Simulation summary

Crystal	Case	Theory	Remark	Net spin on the atom (in its Voronoi cell) [electrons]
silicon-I	carbon–tin complex (Cᵢ–Sn_Si), charge -1, spin 1/2, about Cs symmetry, nucleus: Si with 1 C at 1.79 Å and 3 Si at 2.32 to 2.41 Å, 3.1 Å from the atom with the most spin	PBEsol on HSE06 geometries	probably depends on the cell's size	0.011